Computed values

Calculations on AuCu2Sn (Pmmn) with LDA yield a D(E) averaged from about 0.2 eV below to about 0.2 eV above E$_F$ of 0.263 states/eV per atom.

With optB88-vdW, we obtain for MnPtNi6 (P4/mmm) a D(E) averaged from about 0.2 eV below to about 0.2 eV above E$_F$ of 1.566 states/eV per atom, a near-E$_F$ spin polarization of -35.78 % and a largest local magnetic moment (spin contribution) of 3.211 μ_B.

Calculations on Re$_2$AgIn intermetallic (P4/mmm, tetragonal) (lattice fixed to that of Re$_2$AgAl) with PBEsol yield a D(E) averaged from about 0.2 eV below to about 0.2 eV above E$_F$ of 0.766 states/eV per atom and a mean magnitude of the group velocity on the Fermi surface of 4.482 10⁵ m/s.

Calculations on TaWS$_2$Se$_2$ (P3m1, trigonal) (under biaxial strain of -1.5% in the (0001) plane) with rVV10 (remark: doubtful: the average over energy may be far from the value at the Fermi level itself, and can even change the other way) yield a D(E) averaged from about 0.2 eV below to about 0.2 eV above E$_F$ of 0.456 states/eV per atom.

With PBEsol, we obtain for CoAuCu$_2$Sn$_4$ intermetallic (P3m1, trigonal) (under uniaxial strain of -3% in the [11$\bar{2}$0] direction) a D(E) averaged from about 0.2 eV below to about 0.2 eV above E$_F$ of 0.393 states/eV per atom, a total energy per atom referenced to zero strain of 4.568 meV per atom and a uniaxial stress (+ tensile, − compressive) of -2.330 GPa.

With LDA, we obtain for CsCl-type PtAl (under biaxial strain of -0.75% in the (001) plane) a D(E) averaged from about 0.2 eV below to about 0.2 eV above E$_F$ of 0.333 states/eV per atom, a total energy per atom referenced to zero strain of 0.391 meV per atom and an average in-plane normal stress (+ tensile, − compressive) of -0.095 GPa.

With LDA, we obtain for hafnium scandium nitride (Hf$_3$ScN$_4$) (Pm$\bar{3}$m, cubic) a D(E) averaged from about 0.2 eV below to about 0.2 eV above E$_F$ of 0.256 states/eV per atom.

Calculations on Ge$_2$SbGaTe$_5$ (P3m1, trigonal) (under biaxial strain of -0.75% in the (0001) plane) with rev-vdW-DF2 yield a D(E) averaged from about 0.2 eV below to about 0.2 eV above E$_F$ of 0.318 states/eV per atom.

With revTPSS, we obtain for Ru$_3$Ir intermetallic (Pmm2, orthorhombic) a D(E) averaged from about 0.2 eV below to about 0.2 eV above E$_F$ of 0.813 states/eV per atom and a mean magnitude of the group velocity on the Fermi surface of 5.771 10⁵ m/s.

Calculations on ZrCuHg$_2$ intermetallic (F$\bar{4}$3m, cubic) (under biaxial strain of +2% in the (001) plane) with PBEsol yield a D(E) averaged from about 0.2 eV below to about 0.2 eV above E$_F$ of 0.408 states/eV per atom, a mean magnitude of the group velocity on the Fermi surface of 5.634 10⁵ m/s and a total energy per atom referenced to zero strain of 2.253 meV per atom.

With r2SCAN, we obtain for Ga$_3$B$_2$P$_3$Sb$_2$ (R3m, rhombohedral) (at p = 8 GPa) (remark: doubtful: the k-mesh, or the interpolation on it, may be too coarse) a D(E) averaged from about 0.2 eV below to about 0.2 eV above E$_F$ of 0.103 states/eV per atom.

Calculations on rock salt HfN (Fm$\bar{3}$m, cubic) with LDA yield a D(E) averaged from about 0.2 eV below to about 0.2 eV above E$_F$ of 0.313 states/eV per atom and a mean magnitude of the group velocity on the Fermi surface of 10.70 10⁵ m/s.